Crystal & Space group & System & Method & Remark & E$_{strain}$ [meV atom⁻¹] & Uniaxial stress σ (positive in tension) [GPa] \\
\hline
monoclinic As$_2$BrCClSr$_2$ & No. 8 & -0.5% axial strain in the [010] direction & SevenNet-0+D3(BJ) (machine-learned potential) & doubtful: it relaxed to a cell whose proportions differ from the given one's by over 8% & -0.002 & 0.012 \\